Formula, System, Functional, Remark, "Vacuum level shift relative to the unmodified surface, referenced to the electrostatic potential deep in the slab [eV]"
"hydroxylated α-Al2O3(0001) with 15.3 bridging OH/nm², after substitution of 10.2 OH/nm² by Br", cell area 1.37 nm², rev-vdW-DF2//r2SCAN+rVV10, "a rebuilt layer, which a real surface needn't reach", 2.87
"N/Si(100), coverage 1.7 N nm⁻², adsorbed on the clean p(2×2) buckled-dimer reconstruction", cell area 1.18 nm², RPBE//r2SCAN+rVV10, "a rebuilt layer, which a real surface needn't reach; r2SCAN+rVV10 missed its lab check on level shifts", -0.09
"hydroxylated, reconstructed SrO-terminated (001) surface of tetragonal SrTiO3, with OH bridging two Sr and lattice OH, after replacing 6.6 OH per nm² by Cl", cell area 1.21 nm², rev-vdW-DF2//r2SCAN+rVV10, "a rebuilt layer, which a real surface needn't reach", 2.46
"fluorinated anatase TiO2(101) with 5.2 terminal and 5.2 bridging F per nm², after replacement of 1.7 O per nm² by 2 F each", cell area 1.16 nm², r2SCAN+rVV10, "a rebuilt layer, which a real surface needn't reach", 0.09
"S/Ge(100), coverage 3.1 S nm⁻², adsorbed on the clean p(2×2) buckled-dimer reconstruction", cell area 1.28 nm², rev-vdW-DF2//r2SCAN+rVV10, "a rebuilt layer, which a real surface needn't reach; r2SCAN+rVV10 missed its lab check on level shifts", 0.92
rearranged bare monoclinic ZrO2(001) after adsorption of 5.6 HF/nm², cell area 1.07 nm², r2SCAN+rVV10, "a rebuilt layer, which a real surface needn't reach", -0.65
"β-Si3N4(0001) with 6.0 OH and 6.0 NH per nm², after replacing 6.0 OH per nm² by Br", 1.50 nm² cell, rev-vdW-DF2//r2SCAN+rVV10, the starting surface has a lower form, -0.20
"GaN(10-10), with one F on each top Ga and one H on each top N, after replacing 2.0 N per nm² by 3 F each", 0.99 nm² cell, rev-vdW-DF2//r2SCAN+rVV10, "a rebuilt layer, which a real surface needn't reach", 0.81